DFT results

According to LAK on r2SCAN geometries, an O atom (bonded to 2 In and 1 Ga; 3.41 Å from the defect) at interstitial H (charge +1; as a hydroxyl; nearest metals Zn at 2.6 Å, In at 2.7 Å, In at 2.8 Å, Ga at 3.2 Å and Ga at 3.2 Å) in InGaZnO4 (amorphous, low density, 5.53 g/cm³) (remark: such values missed their lab check; a learned potential made the glass; includes a lasting rearrangement of the glass) has an oxygen-17 quadrupolar coupling C_Q of 4.51 MHz.